Calculated properties

## Fe₄Co₅Al₃ (Imm2)
r2SCAN results
magnetic moment: 1.4 μB/atom

## KAsSeO₆ (P312)
HSE06 results
calculated smallest direct gap: 5.180 eV

## BaTaSe₃ (P6₃/mmc), strontium-on-barium substitution, sublattice concentration 1/6
LDA results
density of states within about 0.4 eV of the Fermi level: 0.428 states/eV per atom

## Mg₃Ga(112̄0) slab (P6̄m2), 4.8 Å thick film
HSE06 results
work function: 3.4 eV

## Ti₂TaZn(110) slab (P4/mmm), 4.5 Å thick film
AM05 results
work function: 3.8 eV

## LiSc₂BiO₆ (R3), neutral bismuth-site vacancy, simulation box of 40 atoms
PBEsol results
net spin moment of the cell: 5 μB
largest spin moment on one atom: 0.593 μB

## SrAu2ZnGa (I-4m2), (100) surface, 6.4 Å film
r2SCAN+D4 results
remark: doubtful
density of states within about 0.2 eV of the Fermi level: 0.413 states/eV per atom

## Ni₂PtF₈, (001) film, ≈8-Å-thick layer, indices in the ordered crystal's lattice basis
r2SCAN results
remark: not the ground state
ionization potential: 7.4 eV

## B2 nickel monoaluminide (Pm3̄m), niobium-on-nickel substitution, sublattice concentration 1/16
SOGGA results
density of states within about 0.4 eV of the Fermi level: 0.525 states/eV per atom

## Pb₄SnS₃Se₂(010) slab (Cm), 6.3 Å thick film
HSE06 results
calculated band gap: 1.0 eV

## Hf₂Ti₂BiSb (I4mm), indium-on-antimony substitution, sublattice concentration 1/5
HSE06 results
remark: doubtful: it includes the strain energy of another functional's geometry
substitution energy: 1.4 eV

## NiAu8 (I4/mmm), (001) surface, 8.0 Å film
LDA (VWN) results
remark: doubtful
density of states within about 0.2 eV of the Fermi level: 0.385 states/eV per atom

## Ta₃Nb₂C₂N₃ (P3m1), ruthenium-on-tantalum substitution (site 1 of 3), sublattice concentration 1/12
PET-OMat-S (machine-learned potential) results
substitution energy: 2.2 eV

## Au₃Zn (P6̄m2)
r2SCAN results
lattice constant a: 2.943 Å
lattice constant c: 8.945 Å
density: 16.25 g/cm³
mean distance to the nearest neighbour: 2.738 Å
shortest distance between two atoms: 2.669 Å

## FeCoGa(100) slab (I4mm), 5.7 Å thick film
BEEF-vdW results
remark: doubtful
spin polarisation near the Fermi level: -47.28 %

## Ba2GeO4 (I4/mmm)
PBEsol results
volume: 15 Å³/atom

## InCuGa2O4 (P-1), Br substituting for O (site 2 of 4), 1 in 16
HSE06 results
substitution energy: 1.9 eV

## Ti₆TaIn₅(010) slab (Cmmm), 13.1 Å thick film
PBEsol results
density of states within about 0.2 eV of the Fermi level: 1.088 states/eV per atom

## TiSnPt₂S₈ (P2/m), rhodium-on-platinum substitution (site 1 of 2), sublattice concentration 1/4
HSE06 results
calculated gap between filled and empty levels: 0.000 eV

## Ga₂Si₂O₇(110) slab (C2/m), 9.7 Å thick film
PBEsol results
electron affinity: 4.9 eV

## Ir₄Rh(101̄1) slab (R3̄m), 9.3 Å thick film
r2SCAN results
surface energy: 3.0 J/m2

## ZrNi₃Zn₂(101̄0) slab (P3̄m1), 10.8 Å thick film
r2SCAN+rVV10 results
work function: 4.2 eV

## ZrIBr2 (Cmcm), neutral He interstitial, 32-atom cell
rVV10 results
remark: doubtful: the cells may differ in a second way, such as a distortion that only some of them made, so their differences needn't come from the stated change
density of states within about 0.4 eV of the Fermi level: 0.626 states/eV per atom

## ordered InP₀.₇₅As₀.₂₅(112̄0) slab (R3m), 4.2 Å thick film
r2SCAN+D4 results
calculated smallest direct gap: 2.136 eV